Simulation summary

GaVS4 (space group Pnc2) by DFT-LDA → volume 16.8 Å³ per atom
Zr2SnB (space group R-3m) by MACE-MPA-0 (machine-learned potential) → bulk elastic modulus 70 GPa
Sc2In2C (space group R-3m) by r2SCAN meta-GGA → mass density 5.451 g/cc, mean distance to the closest neighbouring atom 2.503 Å, unit-cell parameter a 3.360 Å, c-axis length 30.99 Å, average distance from the Sc site to its 3 nearest neighbors 2.287 Å
TaCo4Ga3 (space group I4/mmm) by WC → total magnetic moment per atom 0.28 μB per atom
MnCo3Pt2Ni2 (space group P-4m2), at 12 GPa by SevenNet-0 (machine-learned potential) → volume 11.5 Å³ per atom
Al5P2AsSb2 (space group Imm2) by TASK → electron effective mass 0.52 m_e
AuCuBrI (space group P3m1) by r2SCAN meta-GGA → lowest optical phonon frequency at Γ (imaginary shown as negative) -33.57 cm-1
La4Cu4O4SSe3 (space group P4mm) by DFT (PBEsol) → volume 17.1 Å³ per atom